Computed values

Within DFT (r2SCAN), HfPtSi2 (space group Pmma) is found to have a density of 11.01 g/cc, a mean NN distance of 2.545 Å, a lattice parameter along the a axis of 7.311 Å, a lattice parameter b of 3.624 Å, a c of 4.891 Å and a mean distance between the hafnium site and the 10 closest atoms of 2.855 Å. Within SevenNet-l3i5 (machine-learned potential), Y<sub>2</sub>GaVO<sub>7</sub> (space group Cm, #8) (-0.75% [010] uniaxial strain) is found to have a strain energy of 0.173 meV atom⁻¹ and a tension-positive uniaxial stress of -0.500 GPa. Within DFT (PBE), CuFeP (space group P-62m, #189) (under an applied pressure of 6 GPa) (remark: doubtful) is found to have a spin polarization near E<sub>F</sub> of 4.69 %. NaNbN<sub>2</sub> (space group R-3m, #166) was studied in PET-OMat-S (machine-learned potential), where its heat of formation equals -0.77 eV atom⁻¹. CdBeF4 (space group Cmmm) was studied in PET-MAD-S 1.6 (machine-learned potential), where its average volume per atom equals 11.1 Å³/atom. LiCu3Cr2F12 (space group Cmmm) was studied in PBE+U, where its average volume per atom equals 12.3 Å³/atom. In experiments on MnTe (hexagonal, P63/mmc), the density is 6 g/cm³ (298 K). Within DFT (PBEsol), MnTe (space group P6<sub>3</sub>/mmc, #194) (remark: not the ground state) is found to have a density of 7.179 g/cc, a mean NN distance of 2.744 Å, a lattice parameter along the a axis of 4.024 Å, a c of 12.04 Å and a mean distance between the manganese site and the 6 closest atoms of 2.769 Å. Within DFT (r2SCAN), HfZr<sub>2</sub>TiO<sub>8</sub> (space group C222, #21) (-3% strain along [100], no Poisson relaxation) is found to have a mean NN distance of 1.987 Å, a shortest Hf–neighbor distance in the first coordination shell of 2.043 Å and a longest center-to-vertex distance in the Hf coordination polyhedron of 2.070 Å.